DFT results

Crystal; Space group; Functional; Result
Be2HgZnSe4; Cm; MACE-MPA-0 (machine-learned potential); "shear modulus (Hill average) 27.62 GPa; Young's modulus (Hill average) 72.25 GPa; Poisson's ratio (Hill average) 0.308; longitudinal speed of sound in a polycrystal 4.197 km/s; transverse speed of sound in a polycrystal 2.211 km/s; elastic Debye temperature 262.5 K"
BiSb3Se4Te2; Cm; PET-OMAD-S+D3(BJ) (machine-learned potential); "shear modulus (Hill average) 20.91 GPa; Young's modulus (Hill average) 54.86 GPa; highest zone-centre vibration of the computed cell 186.9 cm⁻¹; energy of mixing from Sb2Se2Te and Bi2Se2Te in the R3m structure 3.188 meV/atom; Poisson's ratio (Hill average) 0.312"
Mg6Ir2Au; P-3m1; PET-OMAD-S (machine-learned potential); "shear modulus (Hill average) 27.56 GPa; Young's modulus (Hill average) 74.27 GPa; elastic constant C11 161.1 GPa; elastic constant C12 70.51 GPa; elastic constant C13 34.74 GPa; elastic constant C33 137.2 GPa"
As6 Mg4 Sb1 V1; Cm, monoclinic; PBEsol; "shear modulus (Hill average) 9.45 GPa; Young's modulus (Hill average) 26.63 GPa; Poisson's ratio (Hill average) 0.409; longitudinal speed of sound in a polycrystal 4.007 km/s; transverse speed of sound in a polycrystal 1.572 km/s; elastic Debye temperature 179.0 K"
Al1 Au4 Zn1 Zr2; P-3m1, trigonal; PET-OMat-S (machine-learned potential); "shear modulus (Hill average) 42.40 GPa; Young's modulus (Hill average) 114.6 GPa; elastic constant C11 177.2 GPa; elastic constant C12 109.9 GPa; elastic constant C13 91.32 GPa; elastic constant C33 219.2 GPa"
MoIr2Ga; P4/mmm; PET-OMat-S (machine-learned potential); "shear modulus (Hill average) 121.4 GPa; Young's modulus (Hill average) 313.8 GPa; elastic constant C11 475.8 GPa; elastic constant C12 128.9 GPa; elastic constant C13 177.3 GPa; elastic constant C33 358.9 GPa"
Ca4Cu2SbAsBi2; Cm; PET-MAD-S 1.6 (machine-learned potential); "shear modulus (Hill average) 21.21 GPa; Young's modulus (Hill average) 54.31 GPa; Poisson's ratio (Hill average) 0.281; longitudinal speed of sound in a polycrystal 3.510 km/s; transverse speed of sound in a polycrystal 1.938 km/s; elastic Debye temperature 215.6 K"
Al1 Mg6 Pd2; P-3m1, trigonal; PET-MAD-S 1.6 (machine-learned potential); "shear modulus (Hill average) 23.76 GPa; Young's modulus (Hill average) 63.28 GPa; elastic constant C11 123.2 GPa; elastic constant C12 42.24 GPa; elastic constant C13 23.59 GPa; elastic constant C33 138.9 GPa"